Computed values

Formula & Symmetry & Case & Theory & Work function [eV] \\
\hline
FeSi-type OsSi & P213 & (001) surface, 7.1 Å film & r²SCAN & 4.9 \\